compound & symmetry & theory & atomic volume [Å³ per atom] \\
\hline
thulium cobalt platinum silicide (Tm$_{2}$Co$_{3}$PtSi$_{4}$) & P-4m2 & DFT-PBE & 15 \\